Calculations on O6SnTa2 (P-31m, trigonal) with HSE06 yield a calculated electronic band gap of 2.83 eV.
With HSE06, we obtain for Ba2VN3 (Cmce) a calculated electronic band gap of 2.40 eV.
With r2SCAN, we obtain for O4SnZr (Pmmm, orthorhombic) a calculated electronic band gap of 2.62 eV.
Calculations on FeOCl-type BrNTi with HSE06 yield a calculated electronic band gap of 1.60 eV.